Computed values

TaHfB4 in Immm was studied in r²SCAN+D3(BJ)-ATM+SOC, where its density of states N(E) averaged over approximately EF ± 0.2 eV equals 0.216 states/eV per atom. Within rev-vdW-DF2, RhTaZr2 in P4/mmm is found to have a density of states N(E) averaged over approximately EF ± 0.2 eV of 0.899 states/eV per atom and an average vF of 3.799 10⁵ m/s.